Relaxed structures from a DFT study of Li on Al's site next to Y on Al's site in AlN (P63mc)

They can include metastable forms, forms that only their symmetry keeps from distorting, and reference structures, such as a clean host or a free molecule. Many lattices were held, and may come from another functional. Learned potentials proposed many of the starting structures, and made any amorphous part.

A supercell with the defect (78 Al, 1 Li, 80 N and 1 Y atoms, charge -1, net moment 1 μB), relaxed in HSE06:
160
Lattice="-12.4285 0 0 6.2142 -5.3817 9.9579 -1.5536 13.4542 0" pbc="T T T"
Al -7.748 4.511 0.004
Al -1.57 4.513 0.003
Al -12.431 7.176 0.001
Al -9.31 7.166 0.003
Al -7.771 9.871 -0.001
Al -4.658 9.877 -0.001
Al -6.215 12.564 0.003
N -9.079 1.939 1.811
N -0.24 1.94 1.812
N -7.764 -0.892 1.915
N -4.661 -0.894 1.911
N -1.557 -0.888 1.915
N -6.166 1.802 1.895
N -3.156 1.806 1.897
N -10.874 4.473 1.895
N -7.726 4.536 1.902
N -4.665 4.494 1.898
N -1.592 4.536 1.9
N -9.304 7.146 1.907
N -6.204 7.195 1.899
N -3.134 7.163 1.902
N -0.001 7.155 1.902
N -10.835 9.766 1.901
N -1.594 9.768 1.901
N -7.764 9.864 1.908
N -4.665 9.874 1.907
N -12.428 12.142 1.932
Y -10.874 0.833 2.212
Al -7.698 0.919 2.485
Al -4.661 0.898 2.5
Al -1.623 0.922 2.484
Al -9.269 3.645 2.483
Al -6.205 3.592 2.487
Al -3.118 3.6 2.485
Al -0.05 3.645 2.483
Al -10.871 6.271 2.486
Al -7.739 6.297 2.506
Al -4.675 6.276 2.501
Al -1.572 6.301 2.494
Al -9.29 8.925 2.499
Al -3.143 8.934 2.498
Al 0.001 8.946 2.482
Al -6.211 8.977 2.501
Al -10.785 11.524 2.486
Al -1.643 11.526 2.486
Al -7.76 11.657 2.494
Al -4.669 11.663 2.495
N -9.312 -1.807 4.385
N -6.213 -1.797 4.398
N -3.109 -1.795 4.398
N -0.01 -1.806 4.386
N -7.761 0.903 4.387
N -4.661 0.9 4.398
N -1.561 0.905 4.387
N -9.316 3.597 4.386
N -6.213 3.588 4.387
N -3.11 3.593 4.389
N -0.005 3.598 4.388
N -7.754 6.287 4.405
N -4.672 6.282 4.402
N -1.559 6.286 4.393
N 1.555 6.278 4.386
N -9.309 8.963 4.401
N -6.213 8.97 4.403
N -3.121 8.965 4.401
N 0 8.964 4.387
N 1.553 0.886 4.483
Al -7.767 -0.891 4.973
Al -4.661 -0.893 4.98
Al -1.554 -0.89 4.972
Al 1.553 -0.914 4.995
Al -9.319 1.799 4.989
Al -6.213 1.8 4.988
Al -3.11 1.802 4.985
Al -0.002 1.8 4.989
Al -7.761 4.489 4.989
Al -4.665 4.487 4.988
Al -1.559 4.492 4.986
Al 1.555 4.486 4.98
Al -9.316 7.167 4.989
Al -6.212 7.186 5.032
Al -3.116 7.17 4.992
Al 0 7.171 4.982
Al -7.76 9.862 5.004
Al -4.669 9.865 5.005
Al -1.557 9.852 4.979
Al 1.556 9.851 4.98
N -6.212 -3.584 6.905
N -3.109 -3.582 6.906
N 0.003 -3.588 6.871
N 3.104 -3.587 6.872
N -7.778 -0.887 6.868
N -4.66 -0.886 6.871
N -1.543 -0.887 6.867
N 1.553 -0.912 6.89
N -6.214 1.795 6.883
N -3.107 1.796 6.88
N -0.008 1.807 6.887
N 3.114 1.803 6.885
N -7.764 4.48 6.876
N -4.663 4.477 6.876
N -1.556 4.49 6.884
N 1.554 4.488 6.88
N -9.326 7.173 6.873
N -6.213 7.191 6.935
N -3.105 7.174 6.875
N 0 7.174 6.878
Al 1.553 0.899 7.447
Al -6.219 -1.774 7.456
Al -3.102 -1.773 7.457
Al -0.003 -1.797 7.47
Al 3.109 -1.796 7.471
Al -7.77 0.906 7.472
Al -4.66 0.904 7.473
Al -1.552 0.905 7.471
Al -6.215 3.593 7.48
Al -3.109 3.592 7.48
Al -0.001 3.598 7.477
Al 3.11 3.595 7.48
Al -7.775 6.273 7.521
Al -4.654 6.272 7.522
Al -1.557 6.284 7.483
Al 1.556 6.282 7.482
Al -3.101 8.961 7.461
Al 0 8.967 7.466
Al 3.1 8.961 7.461
Al -6.214 8.982 7.584
N -1.523 -4.487 9.345
N 4.629 -4.485 9.345
N -6.239 -1.723 9.339
N -3.081 -1.723 9.34
N 1.554 -4.481 9.361
N 0.001 -1.793 9.369
N 3.104 -1.788 9.37
N -4.658 0.905 9.372
N -1.538 0.91 9.365
N 1.546 0.893 9.356
N 4.65 0.913 9.368
N -6.215 3.578 9.376
N -3.087 3.559 9.372
N 0.002 3.598 9.373
N 3.084 3.565 9.371
N -4.542 6.2 9.361
N 4.541 6.203 9.36
N -1.533 6.284 9.38
N 1.533 6.288 9.379
N -4.661 -4.326 9.479
Li -6.214 7.129 9.739
Al -6.281 -3.518 9.894
Al -3.039 -3.519 9.894
Al -4.66 -0.892 9.945
Al -3.117 7.166 9.95
Al 3.116 7.169 9.949
Al 0.009 -3.587 9.955
Al 3.097 -3.585 9.956
Al 1.55 -0.892 9.954
Al 0.007 1.807 9.954
Al 3.091 1.792 9.956
Al -4.647 4.478 9.95
Al 4.646 4.48 9.95
